Computed values

amorphous Ga-Zn-O with Ga:Zn = 2:1, Ga atom (bonded to 5 O; 2.40 Å from the defect) at interstitial H (charge +1; as a hydroxyl; nearest metals Ga at 2.4 Å, Ga at 2.4 Å, Ga at 2.6 Å, Ga at 2.9 Å and Ga at 2.9 Å) / r²SCAN (remark: not checked against measurements; a learned potential made the glass; includes a lasting rearrangement of the glass; without the cell's charged background, about 0.2 eV higher per unit of positive charge; with the core hole its sign may differ) / Ga 1s binding energy shift in the initial-state approximation, relative to the Ga mean in the pristine film 0.34 eV / defect-induced initial-state shift in the Ga 1s binding energy of the same atom 0.18 eV
Ni(CH₂CHCH₂)₂* → Ni(CH₂CHCH₂)* + CH₂CHCH₂* on the Ni/Si-terminated NiSi(111) surface with 7.8 preadsorbed Ni atoms/nm², 1.16 nm² cell / harmonic transition-state theory on r2SCAN+rVV10//rev-vdW-DF2 (remark: the same calculation in rev-vdW-DF2 missed its lab check on clean surfaces' barriers; the barrier may be far too high, as the path may not begin at the reactant's lowest pose; may be too fast, as any rise to the separated fragments isn't counted) / log10 of the reaction probability per gas-surface collision at 300 °C 0.0
interstitial O near the interface of amorphous HfO2 on amorphous InGaZn4O7, 0.5 Å into the amorphous InGaZn4O7 from interface 1, bonded to 2 O at charge +2, bonded to 2 Hf + 1 Zn at charge -2 / TASK (remark: one site in one model; includes a wider rearrangement of the stack; the defect moves or rebonds away from this site; the same calculation in HSE06 missed its lab check) / effective correlation energy U_eff at charge state -1 -0.06 eV
a 2-atom Bi cluster on monolayer 1T-SnS2, lowest form found, unreacted with the surface / HSE06+D3(BJ)//r2SCAN+rVV10 (remark: the same calculation in r2SCAN+rVV10 missed its lab check; the intact adatom is only metastable) / binding energy per atom relative to isolated adatoms (positive = bound) 0.77 eV / single-atom removal energy, referenced to an isolated adatom on the surface 1.54 eV
a free-standing (001) film of 2 cation layers cut from antipolar orthorhombic (Pbca) HfO2, indexed on a 10.0 × 5.2 × 5.0 Å cell, bare / r2SCAN on r2SCAN+rVV10 geometries (remark: not checked against measurements; the film left that phase as it relaxed, and what it became depends on the search) / surface excess energy per unit area relative to the parent crystal, averaged over both sides 1.315 J/m^2 / excess energy over the monoclinic bulk crystal (space group P21/c) 1111.4 meV per cation
tetragonal ordered Ga₀.₅Al₀.₅Sb (P4̄m2, tetragonal), C incorporated on the Al sublattice (C_Al), an ordered alloy, in the growth that favours it most, with chemical potentials relative to the elements of 0 eV for C and -0.48 eV for Al / r2SCAN+rVV10 with HSE06 band edges (remark: not checked against measurements) / formation energy E_f of the defect with charge +1 for a Fermi level at the top of the valence band 3.47 eV / formation energy E_f of the defect with charge 0 for a Fermi level at the top of the valence band 4.14 eV / formation energy E_f of the defect with charge -1 for a Fermi level at the top of the valence band 5.13 eV / defect formation enthalpy with the Fermi energy at midgap 4.02 eV
Ge vacancy near the SiO₂ interface with fully relaxed (001)-oriented Si₀.₂₅Ge₀.₇₅, 9.0 Å into the Si0.25Ge0.75 from interface 2, at a site bonded to 3 Ge + 1 Si / HISS (remark: one site in one model; a nearby site is lower; a lower state of another sort isn't counted; not converged with the cell's size; the same calculation in HSE06 missed its lab check) / +1/0 trap level above the Si₀.₂₅Ge₀.₇₅ valence band edge 0.08 eV / -1/-2 trap level above the Si₀.₂₅Ge₀.₇₅ valence band edge 0.73 eV
amorphous In-Ga-O with In:Ga = 1:5, Ga atom (bonded to 4 O; to 5 O without the defect; 2.09 Å from the defect) at an O vacancy (charge 0; the missing O was bonded to 3 Ga; nearest metals Ga at 1.4 Å, Ga at 1.7 Å, Ga at 2.1 Å, Ga at 3.1 Å and Ga at 3.6 Å) / r²SCAN (remark: such values missed their lab check; a learned potential made the glass) / NQCC C_Q for Ga-71 39.3 MHz / EFG asymmetry parameter η 0.18
4H-SiC(0001) slab whose top Si atoms each carry one OH, reaction O-H* + WF6 → O-WF5* + HF (first ligand exchange), 0.98 nm² cell / RPBE//r2SCAN+rVV10 (remark: not checked against measurements; on the hexagonally stacked one of this polytype's two terraces; that state lies past the path's highest saddle) / E_ads of the unreacted molecule (negative = bound) 1.40 eV
single Mo atom adsorbed on the Pt(111) surface at a biaxial tensile strain of 3% / PBEsol / nearest-neighbor Pt distance at the saddle point of the minimum-barrier hop 2.30 Å / elevation above the unadsorbed surface's outermost atom at the activated state of the easiest hop 1.46 Å / Bader charge at the transition state for the most favourable hop 0.97 e / magnitude of the adatom's Hirshfeld spin moment at the transition state of the lowest-barrier hop 0.00 Bohr magnetons
gas-to-solid reaction forming one HfSi(s) from HfCl₄(g) and 3 SiH₃N(CH₃)₂(g), with 3 HN(CH₃)₂(g), 2 SiCl₂(g) and 3 H₂(g) as by-products / rev-vdW-DF2 (remark: this method missed its lab check, putting depositions too far uphill) / electronic reaction energy ΔEr 4.14 eV / Gibbs reaction energy at 200 °C, all gases at 1 bar each 1.77 eV / Gibbs reaction energy at 300 °C, all gases at 1 bar each 1.27 eV / Gibbs reaction energy at 400 °C, all gases at 1 bar each 0.78 eV
orthorhombic TiSi₂ (Cmcm, orthorhombic), diffusion of interstitial vanadium, axes a < c < b / r²SCAN / V magnetic moment at the saddle point 0 Bohr magnetons / defect relaxation volume in the saddle-point configuration 23.1 Å³ / minimum V-Si distance at the transition state 2.28 Å / minimum V-Ti distance at the transition state 2.55 Å
orthorhombic IrSi (Pnma, orthorhombic), one extra Rh atom, having taken the site of one Ir, which it pushed off / r²SCAN / QTAIM atomic charge q(Rh) -0.50 e / magnetic moment on the Rh atom 0 Bohr magnetons / defect relaxation volume 19.3 Å³ / closest Rh-Si contact 2.39 Å / closest Rh-Ir contact 2.78 Å
amorphous Al₂O₃ film surface carrying 7.2 fluorine atoms per nm², ligand transfer F* + Zn(C2H5)2 → C2H5* + ZnF(C2H5), which hands C2H5 to a top Al atom (originally bonded to 2 O and 2 F), 1.11 nm² cell / rev-vdW-DF2//r2SCAN+rVV10 (remark: not checked against measurements; one patch of a glass that a learned potential made; the surface is metastable, as it has a lower form) / energy of the most stable bound state found, relative to the separated reactants -1.09 eV / E(separated products) − E(most strongly bound state found) 1.66 eV
short-circuited Pd(001)/wurtzite AlN(0001)/Pd(001) capacitor, 8 cation planes thick, fcc Pd strained to fit the film, abrupt single-domain model / r2SCAN+rVV10 (remark: this method missed its lab check; includes any change in the interface's bonding) / change in electron Schottky barrier height on polarization reversal (P away from minus toward the electrode) 0.47 eV / λ_eff of the electrode/film interface 0.016 Å
gaseous Ag(PMe3), name: (trimethylphosphine)silver / binary-encounter-Bethe (BEB) theory on G0W0 levels//ωB97X-D3(BJ) (remark: not checked against measurements) / total ionization cross section at an incident electron energy of 8 eV 1.57 Å² / total ionization cross section at an incident electron energy of 10 eV 2.44 Å² / total ionization cross section at an incident electron energy of 12 eV 3.47 Å² / total ionization cross section at an incident electron energy of 15 eV 5.60 Å² / total ionization cross section at an incident electron energy of 20 eV 9.84 Å² / total ionization cross section at an incident electron energy of 30 eV 15.5 Å²